DFT results

With scalar-relativistic r2SCAN, we obtain for the isolated neutral He–Ca diatomic system (in the lowest electronic state located) a HOMO energy at 0.25 Å of -2.51 eV, a HOMO energy at 0.3 Å of -2.64 eV, a HOMO energy at 0.35 Å of -2.74 eV, a HOMO energy at 0.4 Å of -2.77 eV, a HOMO energy at 0.45 Å of -2.72 eV and a HOMO energy at 0.5 Å of -2.59 eV.